compound  space group  experiment  theory  result
CdP4  P21/c  density 3.9 g/cm³ (monoclinic)  r2SCAN  D_calc 3.80 g/cm³; cohesive energy per atom 3.07 eV/atom
orthorhombic ScRuSi  -  -  PBEsol  D_calc 6.15 g/cm³; formation energy with respect to competing phases 38 meV/atom; density of states at the Fermi level 0.84 per eV per atom
monoclinic La3Pd4Zn7  C2/m  -  r2SCAN  D_calc 8.06 g/cm³; formation energy with respect to competing phases 19 meV/atom; cohesive energy per atom 3.36 eV/atom; density of states at the Fermi level 0.52 per eV per atom
Sb5Se  Cm  -  r2SCAN  D_calc 6.44 g/cm³; formation energy with respect to competing phases 110 meV/atom; cohesive energy per atom 2.51 eV/atom; density of states at the Fermi level 0.34 per eV per atom